Computed values

Within HSE, the point defect Er_{Si} in zinc-blende GeSi (ordered approximant, charge state q = +1, with Er off-centering) (remark: rough, as its electronic state depends on the k-points) is found to have a distance r(Er–Ge) to the 2 nearest Ge atoms adjacent to Er or to its site before relaxation of 2.69 Å, a longitudinal force constant between Er and each of the 2 nearest Ge atoms neighboring it or its starting site of 6.3 eV/Å², a distance r(Er–Ge) to the 3rd–4th nearest Ge (counting atoms neighbouring Er or its initial position) of 2.83 Å and an Er–Ge bond-stretching force constant (3rd to 4th closest Ge atoms among the neighbours of Er and of its original site) of 5.1 eV/Å².